Calculated properties

r2SCAN predicts that Nb2MoTaTi2C6 (C2, #5) has a minimum first-shell coordination distance d_min of Ti of 2.175 Å and a longest Ti bond length in the first coordination shell of 2.211 Å. r2SCAN+D3(BJ) predicts that PtTiSSe3 (Pm, #6) has a minimum first-shell coordination distance d_min of Ti of 2.293 Å and a longest Ti bond length in the first coordination shell of 2.663 Å.